Calculated properties

Ga$_{3}$InSb$_{4}$ (space group No. 215) was studied in r2SCAN+rVV10, where its average volume per atom equals 30.0 Å3/atom.

Ge$_{5}$Si$_{11}$ (space group No. 1) was studied in HSE06, on the structure from r2SCAN, where its HSE06 electronic dielectric constant equals 12.00.

Within r2SCANh, Cd$_{4}$MgAg$_{7}$Ge$_{4}$S$_{16}$ (space group No. 1) is found to have an average volume per atom of 23.1 Å3/atom.

Mn$_{2}$Ge$_{3}$O$_{8}$ (space group No. 12) was studied in DFT-r2SCAN, where its average volume per atom equals 10.7 Å3/atom.

Within r2SCAN+rVV10, Cd$_{16}$Hg$_{7}$AgSe$_{16}$S$_{8}$ (space group No. 1) is found to have a bulk modulus B$_{0}$ of 56 GPa.

Zn$_{2}$SrO$_{3}$ (space group No. 71) was studied in DFT-HSE06, where its computed minimum direct band gap equals 3.65 eV.

BiInO2 (space group Imma) was studied in r2SCAN+rVV10, where its modulus of rigidity (G) equals 19 GPa and its elastic modulus (E) equals 47 GPa.

BaSn3S4 (space group Pm) was studied in r2SCAN+rVV10, where its flatness of the equilibrium crystal habit equals 1.04.

A Co interstitial defect in AlHf$_{2}$N MAX phase (space group No. 194) was studied in DFT-r2SCAN, where its binding energy (BE) of one additional Co atom equals -0.38 eV, its volume change on inserting one Co atom equals 5.8 Å^3 and its Δμ$_{tot}$ of the cell upon incorporation of a single Co atom equals 1.27 μ_B.

Within DFT-HSE06, Mn$_{2}$K$_{3}$O$_{8}$ (space group No. 11) is found to have a computed minimum direct band gap of 1.21 eV, a density of 2.79 g/cm³ and an E$_{compound}$ − E$_{competing}$ phases of 122 meV/atom.

ZnCuAgGeTe$_{4}$ (space group No. 82) was studied in r2SCAN+rVV10, where its density equals 6.00 g/cm³, its E$_{compound}$ − E$_{competing}$ phases equals 25 meV/atom and its cohesive energy equals 3.06 eV per atom.

Within r2SCAN+rVV10, AlZnSbTe (space group No. 160) is found to have an enthalpy of formation of -0.37 eV per atom.